Simulation summary

ωB97M-V/SMD//B3LYP-D4 gives the aqueous cleavage of the Si-B bond of SiF3-BH3⁻ (a cluster model of boron-doped silicon) by OH⁻ (3 further explicit waters, etchant at 1 mol/L, associative path) (remark: this method missed its lab check; continuum solvation is poor at so high a charge) an electronic energy ΔE of the third reaction intermediate (adduct) measured from the separated reactants of -62.0 kJ/mol, an electronic energy of the fourth saddle point (Si–B dissociation step) relative to the separated-reactant asymptote of -58.9 kJ/mol and a ΔEel(separated reactants → product complex) of -179.8 kJ/mol.
ωB97M-V/SMD//B3LYP-D4 gives the aqueous cleavage of the Si-O bond of Si(OSiH3)3-OH (a cluster model of SiO2) by water (helped by H2PO4⁻) (3 further explicit waters, etchant at 1 mol/L, associative path) (remark: this method missed its lab check) an electronic energy ΔE of the third reaction intermediate (adduct) measured from the separated reactants of -25.8 kJ/mol, an electronic energy of the fourth saddle point (Si–O dissociation step) relative to the separated-reactant asymptote of -17.4 kJ/mol and a ΔEel(separated reactants → product complex) of -40.0 kJ/mol.
ωB97M-V/SMD//B3LYP-D4 gives the aqueous etch step in which OH⁻ breaks the Si-N bond of SiF2-NH in silicon nitride modeled as the ring cluster SiF2NH(SiH2NH)3 (3 extra explicit H2O, [etchant] = 1 M, associative pathway) (remark: this method missed its lab check) an electronic energy ΔE of the third reaction intermediate (adduct) measured from the separated reactants of -70.0 kJ/mol, an electronic energy of the fourth transition state relative to the separated reactants (Si-N breaks and H transfer) of -54.9 kJ/mol and a ΔEel(separated reactants → product complex) of -155.7 kJ/mol.
ωB97M-V/SMD//B3LYP-D4 gives the attack of the HO2⁻ anion on the Si-N bond of the silicon nitride model cluster Si(OH)F2-NHSiH3 in aqueous solution, cleaving it with the O-O bond of the anion preserved (3 extra explicit H2O, [etchant] = 1 M, associative pathway) (remark: this method missed its lab check) an electronic energy ΔE of the third reaction intermediate (adduct) measured from the separated reactants of -66.9 kJ/mol, an electronic energy of the fourth saddle point (Si–N dissociation step) relative to the separated-reactant asymptote of -64.1 kJ/mol and a ΔEel(separated reactants → product complex) of -135.5 kJ/mol.
ωB97M-V/SMD//B3LYP-D4 predicts that aqueous Si-O scission with HF as the etching species (SiF3-OSi(OH)3 cluster for SiO2) (6 extra explicit H2O, [etchant] = 1 M, associative pathway) (remark: this method missed its lab check) has an electronic energy ΔE of the third reaction intermediate (adduct) measured from the separated reactants of -105.9 kJ/mol, an electronic energy of the fourth transition state relative to the separated reactants (Si-O breaks and H transfer) of -75.7 kJ/mol and a ΔEel(separated reactants → product complex) of -86.5 kJ/mol.